Calculated properties

Calculations on the point defect Ag_{Ni} (9-fold site) in Ni2Al5 (P6_3/mmc, No. 194) (site fraction 1/8) with SCAN yield a DOS near E_F (about ±0.4 eV) of 0.328 states/eV per atom. With PBEsol, we obtain for Cl substituting for S (5-fold site) in LiScTaS4 (P2/m) (25% Cl) a DOS near E_F (about ±0.4 eV) of 0.380 states/eV per atom.